Simulation summary

[G0W0+BSE] PbAl2S4 (space group I422, #97): refractive index at 589 nm with excitons = 2.885
[G0W0+BSE] SrMg2PAs (space group P3m1, #156): refractive index at 589 nm with excitons = 3.102
[HSE06+BSE] c-HfO2: refractive index at 589 nm with excitons = 2.355; vs measured: HfO2 (phase not stated): refractive index 2.08 (at 600 nm, 298 K)
[G0W0+BSE] ordered K0.75Na0.25Cl (space group Cmmm, #65): refractive index at 589 nm with excitons = 1.591